Calculated properties

Pt2RhB in Pmmn, no. 59 / PBEsol (remark: without LO-TO splitting) / highest zone-center phonon frequency: 522 cm⁻¹
Zr6AlO in R-3 / PBEsol (remark: without LO-TO splitting) / highest zone-center phonon frequency: 461 cm⁻¹
NbHf3CN2 in I4mm, no. 107 / PBEsol (remark: without LO-TO splitting) / highest zone-center phonon frequency: 669 cm⁻¹
Ni6Fe5Ge in Immm, no. 71 / SevenNet-l3i5 (machine-learned potential) (remark: without LO-TO splitting) / highest zone-center phonon frequency: 246 cm⁻¹
GaZn3Ba in I4mm, no. 107 / PET-MAD-S 1.6 (machine-learned potential) (remark: without LO-TO splitting) / highest zone-center phonon frequency: 176 cm⁻¹
TiCo6Al5 in Cmmm / EAM (force field) (remark: without LO-TO splitting) / highest zone-center phonon frequency: 328 cm⁻¹
FeSeS in P2_13, no. 198 / PBEsol (remark: without LO-TO splitting) / highest zone-center phonon frequency: 383 cm⁻¹
ZnRh5Mo4 in P4/mmm, no. 123 / PET-MAD-S 1.6 (machine-learned potential) (remark: without LO-TO splitting) / highest zone-center phonon frequency: 239 cm⁻¹
IrKS2 in R3m, no. 160 / SevenNet-l3i5 (machine-learned potential) (remark: without LO-TO splitting) / highest zone-center phonon frequency: 322 cm⁻¹
W2VGeSi5 in I4mm, no. 107 / PBEsol (remark: without LO-TO splitting) / highest zone-center phonon frequency: 428 cm⁻¹
ZnNaKSe2 in C2/c, no. 15 / PBEsol (remark: without LO-TO splitting) / highest zone-center phonon frequency: 234 cm⁻¹
NiPt3W in C2/c, no. 15 / EAM (force field) (remark: doubtful: it relaxed to a cell whose proportions differ from the given one's by over 8%; without LO-TO splitting) / highest zone-center phonon frequency: 232 cm⁻¹
InSbSeTe2 in R-3m, no. 166 / SevenNet-l3i5+D3(BJ) (machine-learned potential) (remark: without LO-TO splitting) / highest zone-center phonon frequency: 173 cm⁻¹
RuWNbTa in F-43m, no. 216 / PBEsol (remark: without LO-TO splitting) / highest zone-center phonon frequency: 208 cm⁻¹
TiNbRu2 in P4/mmm / PBEsol (remark: without LO-TO splitting) / highest zone-center phonon frequency: 336 cm⁻¹
Ag2CaGeSi in I4mm, no. 107 / PBEsol (remark: without LO-TO splitting) / highest zone-center phonon frequency: 374 cm⁻¹
InAuZr in P-62m, no. 189 / PET-OMat-S (machine-learned potential) (remark: without LO-TO splitting) / highest zone-center phonon frequency: 175 cm⁻¹
AlInSc2N4 in P4mm, no. 99 / PBEsol (remark: without LO-TO splitting) / highest zone-center phonon frequency: 734 cm⁻¹
InPt2Ba in R-3m, no. 166 / SevenNet-0 (machine-learned potential) (remark: without LO-TO splitting) / highest zone-center phonon frequency: 141 cm⁻¹
Al2PdPtLa in P4/nmm, no. 129 / PET-MAD-S 1.6 (machine-learned potential) (remark: without LO-TO splitting) / highest zone-center phonon frequency: 280 cm⁻¹
ReMo4S8Se2 in Cm, no. 8 / rVV10 (remark: without LO-TO splitting) / highest zone-center phonon frequency: 405 cm⁻¹
SnInAu in F-43m, no. 216 / LDA (remark: without LO-TO splitting) / highest zone-center phonon frequency: 129 cm⁻¹
Ga10AgLa2 in C2/m, no. 12 / PET-OMAD-S (machine-learned potential) (remark: doubtful: this method may have relaxed the cell to another structure than the given one; without LO-TO splitting) / highest zone-center phonon frequency: 237 cm⁻¹
AlGaAu2Ca in P4/nmm, no. 129 / PBEsol (remark: without LO-TO splitting) / highest zone-center phonon frequency: 287 cm⁻¹